Within DFT-PBEsol, SnMoS$_{4}$ in No. 74 (under 1 GPa pressure) is found to have a distance from molybdenum to the furthest atom in its first coordination sphere of 2.415 Å and a volume strain ε$_{V}$ of -2.828 %. Within DFT (r2SCAN), Nb3MoRu4 in Pmmm is found to have a distance from molybdenum to the furthest atom in its first coordination sphere of 3.004 Å. Within DFT (r2SCAN), WMo$_{7}$N$_{8}$ in No. 8 ((010)-plane biaxial strain: -1.5%) is found to have a distance from molybdenum to the furthest atom in its first coordination sphere of 2.238 Å and a strain component in the direction normal to (010) of 1.624 %. Nb$_{3}$Mo$_{3}$PtAl in No. 25 (-1% uniaxial deformation along [100]) was studied in DFT-PBEsol, where its distance from molybdenum to the furthest atom in its first coordination sphere equals 3.108 Å and its mean transverse strain ε$_{trans}$ equals 0.251 %. Within PBE+D3(BJ), Mo3ReS8 in Pmm2, #25 is found to have a distance from molybdenum to the furthest atom in its first coordination sphere of 2.438 Å. ZrWMo$_{2}$N$_{4}$ in No. 10 (under 4.5 GPa pressure) was studied in DFT (r2SCAN), where its distance from molybdenum to the furthest atom in its first coordination sphere equals 2.219 Å and its volume strain ε$_{V}$ equals -1.302 %. Ta$_{2}$WMo$_{2}$ in No. 12 ((001)-plane biaxial strain: +0.5%) was studied in DFT-PBEsol, where its distance from molybdenum to the furthest atom in its first coordination sphere equals 2.771 Å and its strain component in the direction normal to (001) equals -0.561 %. Within PBE+D3(BJ), TaMoS$_{4}$ in No. 6 ((001)-plane biaxial strain: -1.2%) is found to have a distance from molybdenum to the furthest atom in its first coordination sphere of 2.415 Å and a strain component in the direction normal to (001) of 0.421 %. Within DFT-PBE, W$_{2}$MoO$_{9}$ in No. 65 (-1% uniaxial deformation along [100]) is found to have a distance from molybdenum to the furthest atom in its first coordination sphere of 1.915 Å and a mean transverse strain ε$_{trans}$ of 0.136 %. Within DFT-PBEsol, Ti$_{2}$TaMo$_{3}$ in No. 65 ((001)-plane biaxial strain: +2%) is found to have a distance from molybdenum to the furthest atom in its first coordination sphere of 3.240 Å and a strain component in the direction normal to (001) of -2.174 %. Within DFT (r2SCAN), TiMoS$_{3}$ in No. 11 ((001)-plane biaxial strain: -2.25%) is found to have a distance from molybdenum to the furthest atom in its first coordination sphere of 2.784 Å and a strain component in the direction normal to (001) of 1.369 %. NbMoN$_{2}$ in No. 44 was studied in DFT (r2SCAN), where its distance from molybdenum to the furthest atom in its first coordination sphere equals 2.211 Å. WMo$_{3}$Se$_{3}$S$_{3}$Te$_{2}$ in No. 6 ((001)-plane biaxial strain: +4.5%) was studied in PBE+D3(BJ), where its distance from molybdenum to the furthest atom in its first coordination sphere equals 2.736 Å and its strain component in the direction normal to (001) equals -1.790 %. W$_{3}$MoSe$_{4}$Te$_{4}$ in No. 25 (+1% uniaxial deformation along [001]) was studied in PBE+D3(BJ), where its distance from molybdenum to the furthest atom in its first coordination sphere equals 2.722 Å and its mean transverse strain ε$_{trans}$ equals -0.197 %. NbW$_{2}$MoS$_{8}$ in No. 25 ((010)-plane biaxial strain: -1%) was studied in PBE+D3(BJ), where its distance from molybdenum to the furthest atom in its first coordination sphere equals 2.408 Å and its strain component in the direction normal to (010) equals 0.275 %. Within DFT-PBEsol, MoPt$_{2}$Si$_{3}$ in No. 26 is found to have a distance from molybdenum to the furthest atom in its first coordination sphere of 2.914 Å.